Computed values

Sr2GaSn3 (Pmm2) / r2SCAN meta-GGA / mean Bader basin volume (Sr): 21.9 Å³ / mean Bader basin volume (Ga): 29.0 Å³ / mean Bader basin volume (Sn): 38.5 Å³
KPd2Bi2 (C2/m) / r²SCAN+rVV10 / mean Bader basin volume (K): 20.9 Å³ / mean Bader basin volume (Pd): 23.8 Å³ / mean Bader basin volume (Bi): 31.9 Å³
CsCaMn2Br8 (P-3) / r²SCAN+U+rVV10 / mean Bader basin volume (Cs): 39.7 Å³ / mean Bader basin volume (Ca): 13.6 Å³ / mean Bader basin volume (Mn): 14.4 Å³ / mean Bader basin volume (Br): 38.9 Å³
Sc4C2As (Cmcm) / r2SCAN meta-GGA / mean Bader basin volume (Sc): 11.1 Å³ / mean Bader basin volume (C): 18.9 Å³ / mean Bader basin volume (As): 29.8 Å³
Ba3CaSn3 (Cmcm) / r2SCAN meta-GGA / mean Bader basin volume (Ba): 33.1 Å³ / mean Bader basin volume (Ca): 20.2 Å³ / mean Bader basin volume (Sn): 52.3 Å³
HfZrAs (Pnma) / r2SCAN meta-GGA / mean Bader basin volume (Hf): 18.0 Å³ / mean Bader basin volume (Zr): 17.1 Å³ / mean Bader basin volume (As): 23.6 Å³
LaZrSb2 (R-3m) / r²SCAN+rVV10 / mean Bader basin volume (La): 23.8 Å³ / mean Bader basin volume (Zr): 16.9 Å³ / mean Bader basin volume (Sb): 37.8 Å³
Au14GeSb (Amm2) / r2SCAN meta-GGA / mean Bader basin volume (Au): 18.2 Å³ / mean Bader basin volume (Ge): 15.7 Å³ / mean Bader basin volume (Sb): 18.7 Å³
NiPd2Ag (P4/mmm) / r2SCAN meta-GGA / mean Bader basin volume (Ni): 10.6 Å³ / mean Bader basin volume (Pd): 15.8 Å³ / mean Bader basin volume (Ag): 15.8 Å³
Sr3V2S8 (R-3m) / r2SCAN meta-GGA / mean Bader basin volume (Sr): 19.8 Å³ / mean Bader basin volume (V): 9.4 Å³ / mean Bader basin volume (S): 29.8 Å³
Y3Ru2Ge4 (C2/m) / r2SCAN meta-GGA / mean Bader basin volume (Y): 15.7 Å³ / mean Bader basin volume (Ru): 21.0 Å³ / mean Bader basin volume (Ge): 22.2 Å³
Gd(OH)2Br (P21/m) / r²SCAN+rVV10 / mean Bader basin volume (Gd): 14.7 Å³ / mean Bader basin volume (O): 13.2 Å³ / mean Bader basin volume (H): 2.2 Å³ / mean Bader basin volume (Br): 30.4 Å³
V5CrAl2 (I4/mmm) / r2SCAN meta-GGA / mean Bader basin volume (V): 12.8 Å³ / mean Bader basin volume (Cr): 14.2 Å³ / mean Bader basin volume (Al): 15.4 Å³
BaCu3Zn2 (P6/mmm) / r2SCAN meta-GGA / mean Bader basin volume (Ba): 24.9 Å³ / mean Bader basin volume (Cu): 17.0 Å³ / mean Bader basin volume (Zn): 15.6 Å³
Y4Au5Zn3 (Pm) / r2SCAN meta-GGA / mean Bader basin volume (Y): 15.6 Å³ / mean Bader basin volume (Au): 26.9 Å³ / mean Bader basin volume (Zn): 16.7 Å³
Sr2MgBiP (Cmc2_1) / r²SCAN+rVV10 / mean Bader basin volume (Sr): 20.9 Å³ / mean Bader basin volume (Mg): 7.7 Å³ / mean Bader basin volume (Bi): 59.6 Å³ / mean Bader basin volume (P): 41.9 Å³
ScNi8P2 (C2/m) / r2SCAN meta-GGA / mean Bader basin volume (Sc): 10.5 Å³ / mean Bader basin volume (Ni): 11.3 Å³ / mean Bader basin volume (P): 13.4 Å³
LaZn10Al2 (Fmmm) / r2SCAN meta-GGA / mean Bader basin volume (La): 21.9 Å³ / mean Bader basin volume (Zn): 16.1 Å³ / mean Bader basin volume (Al): 13.0 Å³
YSc2Mg (I4/mmm) / r2SCAN meta-GGA / mean Bader basin volume (Y): 24.5 Å³ / mean Bader basin volume (Sc): 23.9 Å³ / mean Bader basin volume (Mg): 29.2 Å³
CaTaAsO6 (P-31c) / r2SCAN meta-GGA / mean Bader basin volume (Ca): 12.4 Å³ / mean Bader basin volume (Ta): 9.1 Å³ / mean Bader basin volume (As): 5.8 Å³ / mean Bader basin volume (O): 14.1 Å³
BaSb3 (C2/m) / r²SCAN+rVV10 / mean Bader basin volume (Ba): 28.9 Å³ / mean Bader basin volume (Sb): 36.8 Å³
Ta2Ir3B5 (Imm2) / r2SCAN meta-GGA / mean Bader basin volume (Ta): 11.3 Å³ / mean Bader basin volume (Ir): 16.8 Å³ / mean Bader basin volume (B): 7.3 Å³
V3Ru3Rh2 (Pmmm) / r2SCAN meta-GGA / mean Bader basin volume (V): 9.6 Å³ / mean Bader basin volume (Ru): 15.6 Å³ / mean Bader basin volume (Rh): 16.3 Å³
Ta6W5Al (Immm) / r2SCAN meta-GGA / mean Bader basin volume (Ta): 15.3 Å³ / mean Bader basin volume (W): 19.5 Å³ / mean Bader basin volume (Al): 12.6 Å³
Ba4GdPd3O12 (C2/m) / r2SCAN meta-GGA / mean Bader basin volume (Ba): 23.3 Å³ / mean Bader basin volume (Gd): 13.5 Å³ / mean Bader basin volume (Pd): 10.6 Å³ / mean Bader basin volume (O): 13.3 Å³
Zr3VS8 (R-3m) / r²SCAN+rVV10 / mean Bader basin volume (Zr): 12.2 Å³ / mean Bader basin volume (V): 9.2 Å³ / mean Bader basin volume (S): 27.6 Å³
Ba2CuMoO6 (I4/mmm) / r²SCAN+U / mean Bader basin volume (Ba): 21.2 Å³ / mean Bader basin volume (Cu): 9.2 Å³ / mean Bader basin volume (Mo): 8.2 Å³ / mean Bader basin volume (O): 12.3 Å³
FeIr3 (C2/m) / r2SCAN meta-GGA / mean Bader basin volume (Fe): 9.5 Å³ / mean Bader basin volume (Ir): 15.2 Å³
KLi2AsO4 (I-42m) / r2SCAN meta-GGA / mean Bader basin volume (K): 16.7 Å³ / mean Bader basin volume (Li): 3.5 Å³ / mean Bader basin volume (As): 7.7 Å³ / mean Bader basin volume (O): 16.9 Å³
Mg4NiIn (C2/c) / r2SCAN meta-GGA / mean Bader basin volume (Mg): 8.6 Å³ / mean Bader basin volume (Ni): 35.9 Å³ / mean Bader basin volume (In): 51.8 Å³
TiRuPtCu (Pmmm) / r2SCAN meta-GGA / mean Bader basin volume (Ti): 8.9 Å³ / mean Bader basin volume (Ru): 16.4 Å³ / mean Bader basin volume (Pt): 18.8 Å³ / mean Bader basin volume (Cu): 11.2 Å³
Ba4SrBi3O12 (C2/m) / r2SCAN meta-GGA / mean Bader basin volume (Ba): 24.1 Å³ / mean Bader basin volume (Sr): 15.1 Å³ / mean Bader basin volume (Bi): 13.2 Å³ / mean Bader basin volume (O): 14.9 Å³